Simulation summary

rev-vdW-DF2 predicts that O in place of one Al atom 4.3 Å below the Al/Rh-terminated RhAl(110) surface (O relaxes off the site) has a height of O relative to the top atomic plane of the clean surface of -3.30 Å, a shift of O from its lattice site of 1.43 Å, a distance between O and the closest Al atom of 1.80 Å, a distance between O and the closest Rh atom of 2.15 Å, an atoms-in-molecules (AIM) charge of oxygen of -1.17 e and a largest shift in a host atom's position of 0.23 Å.